Calculated properties

| formula | symmetry | system | theory | remark | result |
|---|---|---|---|---|---|
| Si2N2O | Cmc21 | +1% uniaxial strain along [001] | GGA-PBEsol | - | elastic strain energy 1.034 meV atom⁻¹; uniaxial stress (+ tensile, − compressive) 2.986 GPa |
| AgAl3 | P4/mmm, #123 | -3% biaxial strain parallel to (001) | GGA-PBEsol | - | elastic strain energy 18.95 meV atom⁻¹; avg. in-plane stress (+ = tension) -6.599 GPa |
| BiSeI (bismuth selenoiodide) | Pnma, #62 | uniaxial strain ∥ [010]: +1.6%, transverse dimensions constant | PBE+D3(BJ) | - | elastic strain energy 1.277 meV atom⁻¹; uniaxial stress (+ tensile, − compressive) 0.811 GPa |
| ZnSiN2 | R3m | -0.75% uniaxial strain along [11-20] | PET-OMAD-S (machine-learned potential) | - | elastic strain energy 0.484 meV atom⁻¹; uniaxial stress (+ tensile, − compressive) -1.936 GPa |
| 4H-silicon carbide | P63mc, #186 | -0.75% biaxial strain parallel to (0001) | GFN1-xTB (tight binding) | - | elastic strain energy 1.988 meV atom⁻¹; avg. in-plane stress (+ = tension) -3.796 GPa |
| MgZn2S3 | P3m1, #156 | +1% biaxial strain parallel to (0001) | DFT-LDA | - | elastic strain energy 1.575 meV atom⁻¹; avg. in-plane stress (+ = tension) 1.430 GPa |
| PtNi3Si4 | Pm | +1.5% uniaxial strain along [010] | CHGNet 0.3.0 (machine-learned potential) | - | elastic strain energy 0.467 meV atom⁻¹; uniaxial stress (+ tensile, − compressive) 0.870 GPa |
| ordered In2S1.5Se1.5 | R32, #155 | -3.6% biaxial strain parallel to (10-10) | r²SCAN | - | elastic strain energy 19.38 meV atom⁻¹; avg. in-plane stress (+ = tension) -3.480 GPa |
| ScGeBi3Se7 | P3m1 | +1.8% shear strain between [0001] and [11-20] | rev-vdW-DF2 | - | elastic strain energy 0.470 meV atom⁻¹; τ_shear 0.330 GPa |
| ordered CsPbCl1.5I0.5Br | Pmm2, #25 | +2% biaxial strain parallel to (001) | PET-MAD-S 1.6 (machine-learned potential) | - | elastic strain energy 4.327 meV atom⁻¹; avg. in-plane stress (+ = tension) 0.836 GPa |
| orthorhombic barium titanate | - | -1.5% biaxial strain parallel to (010) | MACE-MPA-0 (machine-learned potential) | - | elastic strain energy 5.691 meV atom⁻¹; avg. in-plane stress (+ = tension) -4.695 GPa |
| α-tungsten trioxide | P4/nmm, #129 | -4.5% (110) biaxial strain, out-of-plane dimension fixed | GGA-PBEsol | - | elastic strain energy 112.2 meV atom⁻¹; avg. in-plane stress (+ = tension) -33.14 GPa |
| Co3Ni2Si10 | R-3m, #166 | -1.6% biaxial strain parallel to (11-20) | MACE-MPA-0 (machine-learned potential) | - | elastic strain energy 6.845 meV atom⁻¹; avg. in-plane stress (+ = tension) -5.384 GPa |
| As2Te3 (arsenic telluride) | - | two-dimensional structure, biaxial strain ε_∥ = +4.8% | PET-OMAD-S (machine-learned potential) | - | elastic strain energy 18.23 meV atom⁻¹; average in-plane stress (tensile positive) 1.361 N/m |
| TiSi2O6 | C2, #5 | +1.5% (001) biaxial strain, out-of-plane dimension fixed | PET-MAD-S 1.6 (machine-learned potential) | - | elastic strain energy 1.408 meV atom⁻¹; avg. in-plane stress (+ = tension) 1.026 GPa |
| ZrAl2Sn | Pmm2 | +1% uniaxial strain along [100] | PET-OMat-S (machine-learned potential) | - | elastic strain energy 1.027 meV atom⁻¹; uniaxial stress (+ tensile, − compressive) 1.562 GPa |
| zincblende indium arsenide | - | +0.75% biaxial strain parallel to (110) | GFN1-xTB (tight binding) | - | elastic strain energy 0.680 meV atom⁻¹; avg. in-plane stress (+ = tension) 0.530 GPa |
| MgCuP | Pnma, #62 | +1% biaxial strain parallel to (100) | GGA-PBEsol | - | elastic strain energy 1.831 meV atom⁻¹; avg. in-plane stress (+ = tension) 2.156 GPa |
| CsAuSe | Cmcm, #63 | uniaxially strained by +2.4% along [100] | MACE-MPA-0 (machine-learned potential) | - | elastic strain energy 1.574 meV atom⁻¹; uniaxial stress (+ tensile, − compressive) 0.514 GPa |
| zincblende aluminum phosphide | F-43m, #216 | uniaxially strained by -1.6% along [110] | PET-OMAD-S (machine-learned potential) | - | elastic strain energy 2.025 meV atom⁻¹; uniaxial stress (+ tensile, − compressive) -1.932 GPa |
| ZrGeSi2O8 | P2/m, #10 | +1% biaxial strain parallel to (100) | rigid-ion Morse (force field) | - | elastic strain energy 2.720 meV atom⁻¹; avg. in-plane stress (+ = tension) 4.404 GPa |
| CdZrCSe | P3m1, #156 | uniaxial strain ∥ [0001]: +2%, transverse dimensions constant | SevenNet-l3i5 (machine-learned potential) | - | elastic strain energy 1.674 meV atom⁻¹; uniaxial stress (+ tensile, − compressive) 1.071 GPa |
| ordered Hf0.75Zr0.25S1.5Se0.5 | Pm, #6 | +4.5% biaxial strain parallel to (001) | PET-MAD-S 1.6+D3(BJ) (machine-learned potential) | - | elastic strain energy 41.11 meV atom⁻¹; avg. in-plane stress (+ = tension) 6.003 GPa |
| In6AlP4As3 | R3m, #160 | uniaxially strained by +0.5% along [0001] | GGA-PBEsol | - | elastic strain energy 0.205 meV atom⁻¹; uniaxial stress (+ tensile, − compressive) 0.519 GPa |
| L10 FeNi | - | +2% (001) biaxial strain, out-of-plane dimension fixed | GGA-PBEsol | doubtful | elastic strain energy 10.77 meV atom⁻¹ |
| W2Mo | Fmmm, #69 | uniaxially strained by -3% along [100] | EAM (force field) | - | elastic strain energy 17.77 meV atom⁻¹; uniaxial stress (+ tensile, − compressive) -11.77 GPa |
| trigonal tellurium | - | uniaxially strained by -1.5% along [11-20] | PBE+D3(BJ) | - | elastic strain energy 0.807 meV atom⁻¹; uniaxial stress (+ tensile, − compressive) -0.551 GPa |
| ordered WSe1.25Te0.75 | P3m1, #156 | -0.75% biaxial strain parallel to (0001) | PBE+D3(BJ) | - | elastic strain energy 1.625 meV atom⁻¹; avg. in-plane stress (+ = tension) -1.574 GPa |
| FeCoB | Ima2, #46 | +1.5% (001) biaxial strain, out-of-plane dimension fixed | PET-OMat-S (machine-learned potential) | - | elastic strain energy 6.896 meV atom⁻¹; avg. in-plane stress (+ = tension) 7.922 GPa |
| cubic perovskite CsCdF3 | Pm-3m | -2% biaxial strain in the (001) plane | SevenNet-0 (machine-learned potential) | - | elastic strain energy 5.079 meV atom⁻¹; avg. in-plane stress (+ = tension) -2.229 GPa |
| In4Se3S | Pm-3m | +3% uniaxial strain along [111] | r²SCAN | doubtful | elastic strain energy 2.440 meV atom⁻¹ |
| Fe2Co3Pt3 | P4mm, #99 | uniaxially strained by -1% along [100] | EAM (force field) | - | elastic strain energy 0.392 meV atom⁻¹; uniaxial stress (+ tensile, − compressive) -1.004 GPa |